Calculations on La2CuZn in R3m with r2SCAN+D3(BJ) yield a C13 of 12.00 GPa, a C33 of 27.92 GPa, a C44 of 21.03 GPa, a Poisson's ratio (Voigt–Reuss–Hill average) of 0.173, a longitudinal sound velocity v_l (polycrystalline) of 2.958 km s⁻¹ and a transverse acoustic velocity v_T in polycrystalline form of 1.861 km s⁻¹.
Calculations on SnSi6C in P-42m with GFN1-xTB (tight binding) yield a volume of 20 Å³/atom.
With r²SCAN, we obtain for Sc2SiTe in R-3m (+2% (10-10) biaxial strain, out-of-plane dimension fixed) a mean nearest-neighbour (NN) spacing of 2.808 Å, a shortest Te nearest-neighbour distance of 3.018 Å and a d_max from Te to its first coordination shell of 3.050 Å.
Calculations on SnK2TeO6 in R3 with RPA@r2SCAN yield a formation energy per atom of -1.7 eV atom⁻¹.
Calculations on Cu5TiSb in P4/mmm with r²SCAN yield a density of 7.747 g/cm³, a mean nearest-neighbour (NN) spacing of 2.620 Å, a unit-cell parameter a of 3.684 Å, a length of lattice vector c of 7.699 Å and a d_avg (Cu site to first-shell neighbours) of 2.627 Å.
With optPBE-vdW, we obtain for L10 FeNi (ε_[100] = -1.5%, uniaxial) a lowest optical phonon frequency at Γ (imaginary shown as negative) of 193.8 cm-1.
Calculations on YBaO2Cl in P4mm with DD-r2SCANH yield a theoretical smallest valence-to-conduction band gap at the same k-point of 6.311 eV.
Calculations on CdAgCa2 in Fm-3m with rev-vdW-DF2 yield a formation energy per atom of -0.3 eV atom⁻¹.